{"compound": "Zr2Pa", "space_group": "P6/mmm, #191", "method": "r2SCAN+rVV10", "formation energy [eV/atom]": 0.21}
{"compound": "Sc3SiTe2", "space_group": "C2/m", "system": "(10-1) surface", "method": "r2SCAN+rVV10", "work function [eV]": 3.71}
{"compound": "NZP-type CaZr4P6O24", "method": "hybrid DFT (HSE06)", "computed least direct gap [eV]": 6.34, "computed band gap with spin-orbit coupling [eV]": 6.34}
{"compound": "AlV2N", "space_group": "P63/mmc, #194", "system": "(10-10) surface plane", "method": "RPBE", "remark": "on (10−10), O next to V, H to Al and V", "energy of H2O's fragments side by side in RPBE [eV]": -0.61}
{"compound": "Y4GeS3", "space_group": "R-3m, #166", "system": "(01-18) surface plane", "method": "DFT (r2SCAN)", "remark": "on (01−18), N next to Y, H to Ge and Y", "barrier to splitting adsorbed NH3 in r2SCAN [eV]": 1.01, "barrier to splitting gaseous NH3 in r2SCAN [eV]": 0.04, "energy of NH3's fragments side by side in r2SCAN [eV]": -0.43, "transition-state energy for splitting NH3 in r2SCAN [eV]": 0.04}
{"compound": "HgCd4Se5", "space_group": "P3m1", "method": "r2SCAN+rVV10", "formation energy [eV/atom]": -0.62}
{"compound": "Ca7AlIr16O48", "space_group": "Cm", "method": "DFT (r2SCAN)", "remark": "the magnetic order is undecided", "largest atomic moment [μB]": 0.72, "magnetisation [T]": 0.01, "lead of parallel spins over the best other order [meV per magnetic atom]": -42}
{"compound": "Cu2GeTeS2", "space_group": "Imm2, #44", "system": "cobalt substitutional on copper", "method": "the study of a defect (r2SCAN, along one configuration coordinate)", "width of the defect's emission band at half its height, at 300 K [eV]": 0.19, "defect's Huang-Rhys factor": 4.7}
{"compound": "Ni4ScP3", "space_group": "P4/mmm, #123", "system": "(001) surface plane", "method": "the study of adsorption in HSE06+D4 (starting from r2SCAN's structures)", "adsorption energy of H by HSE06+D4 [eV]": -0.10}
{"compound": "CrFeY2O6", "space_group": "P21/c, #14", "method": "r2SCANh", "net magnetic moment [μB/atom]": 0.20}
{"compound": "CuPd2Zr", "space_group": "I4/mmm, #139", "method": "DFT (r2SCAN)", "volume [Å³/atom]": 15.5}
{"compound": "AuY2S", "space_group": "Cmcm, #63", "system": "(010) surface plane", "method": "DFT (r2SCAN)", "work function [eV]": 2.43}
{"compound": "Mn2FeAl3", "space_group": "P4/mmm", "system": "(103) surface", "method": "DFT (r2SCAN)", "remark": "on (103), next to Mn", "barrier to splitting gaseous CH4 in r2SCAN [eV]": 1.111, "transition-state energy for splitting CH4 in r2SCAN [eV]": 1.11}
{"compound": "Cr2BeO4", "space_group": "Pnma, #62", "method": "r2SCAN+rVV10", "formation energy [eV/atom]": -2.65}
{"compound": "Pt3Sc2Sr", "space_group": "Pnma, #62", "system": "(100) surface plane", "method": "DFT (r2SCAN)", "surface energy [J/m2]": 1.04}
{"compound": "TiCu7Sr16O28", "space_group": "P1, #1", "method": "r2SCAN+U", "volume [Å³/atom]": 14.0}
{"compound": "Cd2ZnTe2Se", "space_group": "Cmc21", "system": "(310) surface", "method": "r2SCAN+rVV10", "surface energy [J/m2]": 0.37}
{"compound": "Ga35InSe36", "space_group": "P3m1, #156", "method": "HSE06+D3", "formation energy [eV/atom]": -0.67}
{"compound": "BN", "space_group": "P63/mmc, #194", "method": "r2SCAN+rVV10", "net magnetic moment [μB/atom]": 0.00}
{"compound": "Ir8Fe3", "space_group": "C2/m, #12", "system": "(10-1) surface plane", "method": "DFT (r2SCAN)", "work function [eV]": 4.57}
{"compound": "NiMgBa", "space_group": "P21/m, #11", "system": "(001) surface plane", "method": "RPA, on RPBE's structures", "adsorption energy of CO in the RPA [eV]": -0.49}
{"compound": "calciotantite (Ta4CaO11)", "system": "(21-30) surface plane", "method": "DFT (r2SCAN)", "surface energy [J/m2]": 1.26}
{"compound": "Zn2SrSb2", "space_group": "P-3m1, #164", "method": "r2SCAN+rVV10", "shear modulus [GPa]": 17, "Young's modulus [GPa]": 47}
{"compound": "Bi3Se4", "space_group": "R-3m, #166", "method": "r2SCAN+rVV10", "barrier to sliding [meV/Å²]": 3.19, "barrier to sliding, at the harder gap if there are two [meV/Å²]": 3.19}